Computed values

low-density a-InGaZnO4 (ρ = 5.24 g/cm³), Ga atom (neighbours O at 1.87, 1.90, 1.90, 1.94 and 1.98 Å; nearest metal Ga at 2.69 Å; 4.98 Å from the defect) at an O vacancy holding one H (charge 0; as H on metal; the missing O was bonded to 1 In, 1 Ga and 1 Zn; nearest metals Ga at 1.9 Å, Zn at 2.3 Å, In at 2.3 Å, Zn at 2.7 Å and In at 3.2 Å); LAK on r2SCAN geometries (remark: a learned potential made the glass; it may ionize in a larger cell; this form is never the stable one in HSE06); s-projected atomic spin population (PAW sphere) 0.004 electrons; atomic p spin population (PAW sphere) 0.004 electrons; on-site d spin population (PAW sphere) 0.001 electrons